Simulation summary

AM05 run on cubic Ba1 S3 Sn1 (space group Pm-3m, #221) finished: DOS within ~0.4 eV of EF = 0.480 states/eV per atom
r2SCAN+D3(BJ)-ATM run on monoclinic Cu3 Ge2 Sr1 (space group C2/m, #12) finished: DOS within ~0.4 eV of EF = 0.383 states/eV per atom
HSE run on cubic Al4 Ca1 Mg1 (space group F-43m, #216), neutral vacant Al site (Va_Al), 48-atom supercell finished: DOS within ~0.4 eV of EF = 0.438 states/eV per atom
HSE run on tetragonal In2 Pt9 W1 (space group P4/mmm, #123) finished: DOS within ~0.4 eV of EF = 0.339 states/eV per atom